* amorphous form of Ga2O3, Ga atom (neighbours O at 1.86, 1.86 and 1.92 Å; nearest metal Ga at 2.76 Å; 2.95 Å from the defect) with the most spin in its sphere at an O vacancy holding one H (charge 0; as H on metal; the missing O was bonded to 3 Ga; nearest metals Ga at 1.9 Å, Ga at 2.0 Å, Ga at 3.0 Å, Ga at 3.0 Å and Ga at 3.0 Å): LAK on r2SCAN geometries (remark: not checked against measurements; a learned potential made the glass; the isotropic part lacks core polarization; this form is never the stable one in HSE06) isotropic hyperfine coupling a_iso of gallium-69 3628 MHz, smallest-magnitude principal value of the ⁶⁹Ga hyperfine tensor 3547 MHz, ⁶⁹Ga hyperfine tensor eigenvalue of second-largest magnitude 3550 MHz, ⁶⁹Ga hyperfine tensor eigenvalue of greatest magnitude 3786 MHz
* diamond cubic Si (Fd-3m), Sc on Si's site, charge 0, spin 1/2, about Cs symmetry, nucleus: Si with 3 Si at 2.32 Å and 1 Sc at 2.67 Å, with the most spin: PBEsol on HSE06 geometries (remark: sensitive to the k-mesh; rough, as it's sensitive to the k-mesh; the isotropic part lacks core polarization) A_iso(²⁹Si) -33.7 MHz, axial spin-dipolar term b of the ²⁹Si A-tensor (A∥ = a_iso + 2b) -25.3 MHz
* I_Co in CoSi(100) (Co/Si-terminated, site depth 3.0 Å), off-site relaxation of I: rev-vdW-DF2 (remark: metastable, as a structure with a displaced host atom lies over 1 eV lower) h_I above the clean-surface top atomic plane -2.31 Å, displacement Δr of I from its nominal lattice site 0.90 Å, shortest d(I–Co) 2.39 Å, shortest d(I–Si) 2.54 Å, QTAIM charge of I -0.13 e, greatest distance moved by a host atom 1.20 Å
* the reaction Ru(CH3CH)Cp(CO)2* → RuCp(CO)2* + CH3CH* on Ru(10-15): RPBE//rev-vdW-DF2 intrinsic activation energy of the surface step, from the adsorbed reactant 0.02 eV
* Al-doped HfO2/SiO2 on Si(001), Si atom (bonded to 1 H at 1.48 Å, 1 O at 1.64 Å and 2 Si at 2.33 Å; 0.6 Å into the Si from the Si/SiO2 interface at the channel's upper face) in a stack: HSE06 (remark: one small model of the interface) q_Si (IAO, ground state) 0.69 e
* isolated neutral As–Re diatomic system, ΔE = E_pair − ΣE_atom, lowest electronic state identified: scalar-relativistic CCSD(T) (remark: not checked against measurements) pair interaction energy at an interatomic distance of 0.6 Å 1533.9 eV, pair interaction energy at an interatomic distance of 0.7 Å 845.2 eV, pair interaction energy at an interatomic distance of 0.8 Å 496.5 eV, pair interaction energy at an interatomic distance of 0.9 Å 304.7 eV
* pseudomorphic Pd film on Au(100), 3 ML: r2SCAN+rVV10 work function Φ 5.04 eV, minimum first-layer–substrate Au distance 2.80 Å, QTAIM (Bader) charge per atom of the first layer 0.03 e, magnitude of the topmost atomic layer's Hirshfeld magnetic moment per atom (spin only) 0.42 Bohr magnetons, first moment of the top layer's d-projected DOS relative to E_F -1.70 eV
* gas-phase electron-impact dissociative ionization SF4Cl + e⁻ → SF3Cl⁺ (weakly bound complex) + F + 2e⁻: PBE0-D3(BJ)//ωB97X-D3(BJ) (remark: not checked against measurements) thermodynamic threshold energy at 0 K 12.40 eV
* In on Si's site with added H near the interface of HfO2/SiO2 on Si0.75Ge0.25(001) strained to Si, 3.0 Å beneath interface 1 in Si0.75Ge0.25, upper (001) Si0.75Ge0.25–SiO2 interface: HISS (remark: one site in one model; shallow levels aren't counted) charge state stable throughout the band gap of Si0.75Ge0.25 0.00 e
* alpha-quartz SiO2, hydrogen-fluorine pair (H_i–F_O), charge -1, spin 1/2, about C1 symmetry, nucleus: Si with 3 O at 1.64 to 1.66 Å, 1 H at 1.82 Å and 1 Si at 2.58 Å, with the most spin: HSE06 (remark: this charge is never the stable one) ∫(ρ↑ − ρ↓) dV over the atom's Voronoi cell 0.399 electrons, N_s↑ − N_s↓ in the atom's PAW sphere 0.083 electrons, p-orbital spin population in the atom's PAW sphere 0.099 electrons, integrated d spin density inside the atomic PAW sphere 0.021 electrons
* gas-phase dissociation AsH(iPr) → AsH + iPr: ωB97M-V//ωB97X-D3(BJ) (remark: not checked against measurements) ΔE_diss(0 K) 2.29 eV
* borophosphosilicate glass with three B and two P to 14 Si (modelled as Si28B6P4O75), reaction P=O + HF → P(F)-OH of one molecule with one P=O bond, at one 1.46 Å bond picked for a low transition state and for a low product, with the attacked P bonded to 4 O, and the double bond's O to 1 P, in the product: r2SCAN+rVV10 (remark: the glass is a bond-switching model) attacked-P Bader charge 3.78 e, AIM charge on the O of the double bond -1.45 e, QTAIM charge of the molecule's F atom -0.83 e, partial charge (Bader) on the transferred H 0.71 e
* CH3NHCHCH2 adsorbed on the Co(0001) surface: r2SCAN+rVV10//rev-vdW-DF2 (remark: the same calculation in rev-vdW-DF2 missed its lab check) adsorption energy (negative values indicate binding) -1.63 eV, reaction energy to form it from the gases CH4, NH3 and H2 2.42 eV
* gas-phase dissociation InHMe → InMe + H: B2GP-PLYP-D3(BJ)//ωB97X-D3(BJ) (remark: not checked against measurements) ΔE_diss(0 K) 1.25 eV
* bare NiAl(110), surface Al atom (bonded to 6 Ni and Al, and to 2 F of the adsorbate; 0.3 Å above the adsorbate-free surface's top heavy atom) beside reacted SF4 (split into S (on Al and Ni), 2 × F (on Al and Ni) and 2 × F (on Al)), coverage 1.08 per nm²: r2SCAN ΔSCF on r2SCAN+rVV10 geometries (remark: its lab check passed, but had no case like this; its calibration, in a metal, may not carry over; other products may be lower) Al 2p3/2 BE (vs. E_F, one-point calibration to experiment) 73.39 eV
* gas-phase dissociation AlHPh → AlH + Ph: B2GP-PLYP-D3(BJ)//ωB97X-D3(BJ) (remark: not checked against measurements) ΔE_diss(0 K) 2.51 eV
* the gas-phase reaction Hf(CH3)2Cp2 + cyclo[NHSiH2NHSiH2] → Hf(NHSiH2NHSiH2(cyclo[CHCHCHCHCH]))(CH3)2Cp, second reactant: a molecular model of a silazane ring of two Si; surface modeled: silicon nitride: ωB97M-V//ωB97X-D3(BJ) (remark: another of the model's groups binds in the highest saddle, which may lie too low) Eckart tunneling correction factor for the highest transition state at 100 °C 1, Eckart tunneling correction factor for the highest transition state at 200 °C 1, Eckart tunneling correction factor for the highest transition state at 300 °C 1, Eckart tunneling correction factor for the highest transition state at 400 °C 1
* Ru(EtCp)2 adsorbed on fluorinated α-Al2O3(0001), with 15.3 bridging F per nm², molecular adsorbate, areal density 0.73 nm⁻²: r2SCAN+rVV10 Bader charge on the adsorbate (net, positive for electron loss) 0.03 e, change in vacuum level on adsorption 0.05 eV
* surface reaction CH3C(C)CH2_ads → CH3C(C)CH_ads + H_ads on single-crystal Rh(111): r2SCAN+rVV10//rev-vdW-DF2 (remark: the same calculation in rev-vdW-DF2 missed its lab check; the slab's lower magnetic state isn't used) intrinsic activation energy of the surface step, from the adsorbed reactant 0.47 eV
* amorphous InGaZnO4 of low density (4.75 g/cm³), O atom (bonded to 1 Ga and 3 Zn; 3.02 Å from the defect) at interstitial H (charge -1; as H on metal; nearest metals Ga at 1.6 Å, Zn at 2.1 Å, Ga at 3.2 Å, Zn at 3.4 Å and In at 3.7 Å): r2SCAN (remark: such values missed their lab check; a learned potential made the glass; usually not the lowest form at this charge) C_Q (e²qQ/h) of ¹⁷O 1.65 MHz, η_Q 0.20
* GaAs (F-43m), (111) biaxial tension, equal in-plane strains, zero out-of-plane normal stress: r2SCAN volumetric strain under a biaxial strain of 12% 20.3 %, volumetric strain under a biaxial strain of 14% 23.8 %, volumetric strain under a biaxial strain of 16% 27.4 %, volumetric strain under a biaxial strain of 18% 31.2 %, volumetric strain under a biaxial strain of 20% 34.9 %, volumetric strain under a biaxial strain of 22% 38.8 %
* rutile SnO2 (P42/mnm), molybdenum-for-tin substitution (MoSn), charge state +2: r2SCAN Mo–O interatomic distance (4 closest O neighbours) 1.92 Å, Mo–O stretching force constant for the 4 nearest O neighbors 7.9 eV/Å², distance from Mo to each of its 5th through 6th closest O neighbors 1.95 Å, k_stretch(Mo–O) for the 5th–6th nearest O 5.5 eV/Å²
* Al(CH3)F2 adsorbed on the Mo(111) surface: r2SCAN+rVV10//rev-vdW-DF2 (remark: the same calculation in rev-vdW-DF2 missed its lab check) adsorption energy (negative values indicate binding) -3.60 eV, formation energy taking Al(s), CH4(g), HF(g) and H2(g) as the reference states -5.63 eV
* one Pd atom on free-standing graphene with a divacancy rebuilt as three pentagons and three heptagons: rev-vdW-DF2 on r2SCAN+rVV10 geometries (remark: the same calculation in r2SCAN+rVV10 missed its lab check) E_b at the lowest-energy site, relative to the free atom (positive = bound) 1.99 eV, energy of the transition state for crossing the sheet, with the free atom as zero 2.79 eV, lowest-energy-site energy with respect to an adatom on the pristine monolayer -0.68 eV, energy at the top of the pass-through path measured from the adatom state on the pristine monolayer 4.09 eV